Calculated properties

Formula, Space group, Theory, Refractive index at long wavelengths, Electronic permittivity, Refractive index at 589 nm, Birefringence at long wavelengths, Birefringence at 589 nm, Abbe number
monoclinic rubidium tantalate, C2/m, r2SCAN shifted to the HSE06 gap, 1.86, 3.46, 1.90, 0.013, 0.013, 35